Calculated properties

Mg₂GaAl₃O₈ (space group No. 166), neutral Ga-on-Mg antisite, 28-atom host supercell by DFT (r2SCAN) (remark: doubtful) -> net spin moment of the cell 0.440 μB, largest spin moment on one atom 0.065 μB
Na3As-type sodium antimonide(0001) surface, slab thickness = 19.1 Å by DFT (r2SCAN) -> ionization energy 2.89 eV; vs experimental value: Na3Sb (P63/mmc): ionisation energy 3.1 eV (film, photoelectric threshold energy, photoemission threshold)
β-magnesium silicide, Ag at the Mg position, substitution level 1/32 by PBE+D3(BJ) (remark: doubtful: it includes the strain energy of another functional's geometry) -> substitution energy 0.68 eV
In₂GaSb₂As(0 1 0) surface (space group No. 8), slab thickness = 9.0 Å by HSE06+D3(BJ) -> ionization energy 5.06 eV
delafossite YCuO₂(11-20) surface (space group No. 166), slab thickness = 3.5 Å by DFT (PBEsol) -> electron affinity 2.34 eV
MoSiC₂(11-20) surface (space group No. 186), slab thickness = 7.8 Å by DFT (PBE) -> mean distance to the nearest neighbour 1.894 Å, distance between the film's outermost nuclei 6.562 Å, shortest distance between two atoms 1.800 Å
InAl3C3 (space group P-6m2), neutral C vacancy (4-fold site), 28-atom cell by DFT (r2SCAN) -> density of states within about 0.4 eV of the Fermi level 0.165 states/eV per atom
ordered Hf₀.₇₅Ti₀.₂₅N (space group No. 221), Zr at the Ti position, substitution level 1/4 by DFT (PBE) -> density of states within about 0.4 eV of the Fermi level 0.355 states/eV per atom